Q: What does DFT-PBE give for α-germanium(II) telluride in R3m, No. 160 (+1.5% isotropic strain within the (0001) plane)?
A: The total energy per atom referenced to zero strain is 3.321 meV atom⁻¹ and the average in-plane stress (σ_xx + σ_yy)/2 (tensile > 0) is 1.242 GPa.

Q: What does DFT-PBEsol give for fluorite thorium(IV) oxide (-2% isotropic strain within the (001) plane)?
A: The total energy per atom referenced to zero strain is 15.54 meV atom⁻¹ and the average in-plane stress (σ_xx + σ_yy)/2 (tensile > 0) is -8.594 GPa.

Task: estimate the MACE-MPA-0 (machine-learned potential) result for NiPt3Si4 in Pm, No. 6 (-1.5% (001) biaxial strain, out-of-plane dimension fixed).
Answer: total energy per atom referenced to zero strain 8.454 meV atom⁻¹ and average in-plane stress (σ_xx + σ_yy)/2 (tensile > 0) -6.528 GPa

Q: What does DFT-PBEsol give for Pb2ZrTiO6 in P4mm (+1.6% biaxial strain in the (001) plane)?
A: The total energy per atom referenced to zero strain is 3.951 meV atom⁻¹ and the average in-plane stress (σ_xx + σ_yy)/2 (tensile > 0) is 3.038 GPa.

Task: estimate the rigid-ion Morse (force field) result for SnTiSr2O6 in Fm-3m, No. 225 (-1% isotropic strain within the (001) plane).
Answer: total energy per atom referenced to zero strain 2.331 meV atom⁻¹ and average in-plane stress (σ_xx + σ_yy)/2 (tensile > 0) -2.993 GPa

Q: What does MACE-MPA-0 (machine-learned potential) give for NiRuGeSi in Pmn21, No. 31 (ε_[100] = -3%, uniaxial)?
A: The total energy per atom referenced to zero strain is 4.609 meV atom⁻¹ and the σ (uniaxial, tension positive) is -3.728 GPa.

Q: What does HSE06+D3(BJ)-ATM give for HgZn3S3Te in Cm (+1.5% uniaxial strain along [001], other dimensions held) (remark: doubtful: it includes the strain energy of another functional's geometry)?
A: The total energy per atom referenced to zero strain is 2.210 meV atom⁻¹.

Task: estimate the PET-MAD-S 1.6 (machine-learned potential) result for Sc2GeHfO7 in Cm (+1% biaxial strain in the (001) plane).
Answer: total energy per atom referenced to zero strain 1.996 meV atom⁻¹ and average in-plane stress (σ_xx + σ_yy)/2 (tensile > 0) 2.309 GPa